Simulation summary

Compound & Symmetry & System & Method & Remark & Result \\
\hline
monoclinic Ti$_2$Sn$_3$S$_6$Se$_4$ & C2/m & - & HSE03 & - & density of states within about 0.4 eV of the Fermi level 0.126 states/eV per atom \\
monoclinic Ti$_4$VO$_8$ & C2/m & Co$_\text{Ti}$ (site 3 of 3), site fraction 1/8 & r²SCAN & - & density of states within about 0.4 eV of the Fermi level 0.356 states/eV per atom; spin polarisation near the Fermi level -9.74 %; net spin moment of the cell 4.19 μB; largest spin moment on one atom 2.177 μB \\
hexagonal W$_2$Mo$_5$C$_7$ & P$\bar{6}$m2 & Ta$_\text{Mo}$ (site 1 of 3), x_Ta = 6.67% & r²SCAN & - & density of states within about 0.4 eV of the Fermi level 0.227 states/eV per atom \\
Sb5Se8 & F-43m & S substituting for Se (3-fold site), 1 in 32 & HSE & doubtful: the cells may differ in a second way, such as a distortion that only some of them made, so their differences needn't come from the stated change & density of states within about 0.4 eV of the Fermi level 0.152 states/eV per atom \\
monoclinic HfZr$_6$N$_7$ & C2/m & neutral Hf$_\text{Zr}$ (site 3 of 3), 28 atoms/cell & HSE12s & - & density of states within about 0.4 eV of the Fermi level 0.270 states/eV per atom \\
MgYRh & Pnma & - & mBEEF & - & density of states within about 0.4 eV of the Fermi level 0.494 states/eV per atom \\
Nb2Cr3Si & R-3m & neutral Cr-on-Nb antisite, 24-atom cell & PBEsol+SOC & - & density of states within about 0.4 eV of the Fermi level 0.755 states/eV per atom; net spin moment of the cell 0.303 μB; largest spin moment on one atom 0.557 μB; largest orbital moment on one atom, in size 0.007 μB \\
hexagonal HfWRuC & P$\bar{6}$m2 & neutral V$_\text{W}$, 32 atoms/cell & AM05 & - & density of states within about 0.4 eV of the Fermi level 0.587 states/eV per atom \\
monoclinic Zr$_8$N$_2$O$_3$ & C2/m & - & r²SCAN+SOC & - & density of states within about 0.4 eV of the Fermi level 0.403 states/eV per atom \\
triclinic Ba$_3$NiRu$_2$Ir$_3$Sb$_2$As$_4$ & P1 & - & HSE & - & density of states within about 0.4 eV of the Fermi level 0.444 states/eV per atom \\
hexagonal TiFeP & P$\bar{6}$2m & Se$_\text{P}$ (next to 3 Fe and 6 Ti), site fraction 1/9 & r²SCAN & - & density of states within about 0.4 eV of the Fermi level 0.668 states/eV per atom \\
Nb3V2C2N3 & P3m1 & - & vdW-DF-cx & - & density of states within about 0.4 eV of the Fermi level 0.540 states/eV per atom \\
hexagonal La$_5$Sn$_3$Br & P6$_3$/mcm & - & r²SCAN+rVV10 & - & density of states within about 0.4 eV of the Fermi level 0.766 states/eV per atom \\
tetragonal Y$_4$Rh$_3$Au & P4/mmm & neutral V$_\text{Au}$, 32 atoms/cell & r²SCAN+SOC & - & density of states within about 0.4 eV of the Fermi level 0.548 states/eV per atom \\
Ca3RhZn3 & P-1 & Al substituting for Zn (3-fold site), 1 in 12 & r²SCAN+SOC & - & density of states within about 0.4 eV of the Fermi level 0.578 states/eV per atom \\
tetragonal SrLaNiO$_4$ & I4mm & Cd$_\text{Ni}$, site fraction 1/5 & HSE & - & density of states within about 0.4 eV of the Fermi level 0.076 states/eV per atom; spin polarisation near the Fermi level 100 %; net spin moment of the cell 3 μB; largest spin moment on one atom 0.945 μB \\
orthorhombic BaSr$_3$Si$_6$ & Amm2 & - & DFT-LDA & - & density of states within about 0.4 eV of the Fermi level 0.472 states/eV per atom \\
Ti3Cu2O & P4132 & Mn substituting for Cu, 1 in 8 & HSE & doubtful: the cells may be in different spin or electronic states, so their differences needn't come from the stated change & density of states within about 0.4 eV of the Fermi level 0.466 states/eV per atom \\
1T-ZrTe$_2$ & P$\bar{3}$m1 & Ga$_\text{Zr}$, x_Ga = 11.1% & HSE06+D3(BJ) & - & density of states within about 0.4 eV of the Fermi level 0.203 states/eV per atom \\
monoclinic AuSn$_2$ & C2/c & Bi$_\text{Sn}$, site fraction 1/16 & BLYP & - & density of states within about 0.4 eV of the Fermi level 0.447 states/eV per atom \\
trigonal TiV$_3$C$_2$P$_2$ & P3m1 & neutral v$_\text{P}$ (next to 3 Ti and 3 V), 32 atoms/cell & r²SCAN & - & density of states within about 0.4 eV of the Fermi level 0.467 states/eV per atom \\
rhombohedral La$_6$NbO$_{12}$ & R$\bar{3}$ & - & HSEsol+SOC & - & density of states within about 0.4 eV of the Fermi level 0.612 states/eV per atom \\
tetragonal Hf$_2$TiSi$_2$ & P4/mbm & neutral Ti$_\text{Hf}$, 30 atoms/cell & r²SCAN & - & density of states within about 0.4 eV of the Fermi level 0.731 states/eV per atom \\
rocksalt HfC & - & Cd$_\text{Hf}$, site fraction 1/16 & r²SCAN & - & density of states within about 0.4 eV of the Fermi level 0.203 states/eV per atom \\